Computed values

PET-OMat, by classical dynamics predicts that intermetallic GdCu3Al2 (No. 65) (element: Cu, temperature: 900, vacancies: 2) (remark: an upper limit) has a log₁₀ D*(Cu) (value or upper bound, 900 K, 2% Cu vacancies, uMLIP MD) of -8.64 cm²/s.